DFT results

HfC (hafnium carbide) (#71) by DFT (PBEsol) → unit-cell parameter a 3.264 Å, b 3.265 Å, cell length c 4.616 Å, density 12.86 g/cm^3, average nearest-neighbor distance 2.308 Å, average distance from Hf to its 6 nearest neighbors 2.308 Å [expt.: HfC (Fm-3m): density 12.7 g/cm³ (ceramic, 298 K)]